We ran DFT (LDA) on Si3CGe2 (I-4m2, tetragonal) (remark: doubtful) and found that its DOS near EF (about ±0.2 eV) is 0.086 states/eV per atom.